Simulation summary

optB88-vdW//rev-vdW-DF2 predicts that atomic H adsorbed on Si-terminated hexagonal MoSi2(10-11) (remark: the same calculation in rev-vdW-DF2 missed its lab check) has a ΔE$_{f}$ (vs. H$_{2}$(g)) of -0.43 eV.

optB88-vdW//rev-vdW-DF2 gives SiCl2N(CH3)2 adsorbed on Si-terminated MnP-type RhSi(011) (axes b < a < c) (remark: the same calculation in rev-vdW-DF2 missed its lab check) a formation energy relative to CH$_{4}$(g), NH$_{3}$(g), SiH$_{4}$(g), HCl(g) and H$_{2}$(g) of -2.45 eV.

r2SCAN meta-GGA gives the O-site F dopant in amorphous InGaZnO (In/Ga/Zn = 2/2/1) (in place of an O atom that was bonded to Ga at 1.83 and 1.87 Å and In at 2.19 Å, Fermi level at the bottom of the conduction band, with 1/2 F$_{2}$ and 1/2 O$_{2}$ as references) (remark: a learned potential made the glass; not checked against measurements; one site in one model) a formation energy of the defect in the +1 charge state of -0.86 eV.

r2SCAN meta-GGA gives the O-site F dopant in amorphous InGaZnO (In/Ga/Zn = 1/3/6) (site: O, original bonds: Zn 1.97/1.97/1.98/2.07 Å, Fermi level: CBM, reference states: ½F$_{2}$ and ½O$_{2}$) (remark: a learned potential made the glass; not checked against measurements; one site in one model) a formation energy of the defect in the +1 charge state of -0.79 eV.